DFT results

Compound, Space group, Case, Method, Remark, Result
Cl5NiRb2, I4mm, -, PET-OMat-S (machine-learned potential), without LO-TO splitting, ω_max(Γ) 341 cm^-1
Ga2NiZr6, P-62m, -, GGA-PBEsol, -, electronic density of states near the Fermi level (within about 0.4 eV) 1.043 states/eV per atom
MgAuCu2, I4/mmm, "(100) surface, 3.9 Å film", GGA-PBEsol, -, vacuum work function 4.04 eV
CuHfIrSc (110) surface, F-43m, 4.5 Å slab, vdW-DF3-opt2, -, vacuum work function 3.84 eV
Ni5V3, Pbam, "point defect Zr_V (next to 8 Ni and 4 V), substituted fraction x = 1/12", BEEF-vdW, -, electronic density of states near the Fermi level (within about 0.4 eV) 1.105 states/eV per atom
MoPt5, P-62m, "point defect V_Pt⁰ (next to 3 Mo and 9 Pt), 36-atom simulation cell, Pt-rich chemical potentials", GGA-PBEsol, -, defect formation enthalpy ΔHf 1.54 eV
Cs3O4Ta (100) surface, I-42m, 12.2 Å slab, HSE06, -, computed band gap Eg 4.07 eV
GeHfO8Sn2, P-4m2, "point defect V_O⁰ (next to 1 Ge and 2 Sn), pure-element reservoirs, 24-atom supercell", WC, doubtful: it includes the strain energy of another functional's geometry, defect formation enthalpy ΔHf 3.86 eV
CeRuSn (010) surface, C2/m, 9.5 Å slab, HSE06, -, vacuum work function 3.87 eV
Ca2S6SnZr, P2_1/c, -, PBE0@PBE, -, computed band gap Eg 2.27 eV
AgHgIS (010) surface, P2_12_12_1, 11.3 Å slab, r²SCAN, -, computed band gap Eg 2.06 eV
CY2 (11-20) surface, P-3m1, 8.9 Å slab, r²SCAN, -, mean distance to the closest neighbouring atom 2.335 Å; geometric slab thickness excluding atomic radii 7.189 Å; separation of the closest pair of atoms 2.282 Å
BaCo3NiO8, R-3m, "point defect Cu_Ni, substituted fraction x = 1/4", vdW-DF-C09, "doubtful: the moment doesn't fit the electron count, so bands are partly filled on this k-mesh", M_tot per cell 6.859 μ_B; maximum atom-resolved spin moment 0.757 μ_B
GaIr4Y4, C2/m, "point defect Ga_Ir⁰ (10-fold site), cell size N_atoms = 27", r²SCAN, -, electronic density of states near the Fermi level (within about 0.4 eV) 0.577 states/eV per atom
Cd2HgS2Te, I-4m2, -, sX-LDA, -, computed smallest direct gap 0.628 eV
CoNiPd (100) surface, C2/m, 5.3 Å slab, r²SCAN, -, mean distance to the closest neighbouring atom 2.475 Å; geometric slab thickness excluding atomic radii 3.538 Å; separation of the closest pair of atoms 2.416 Å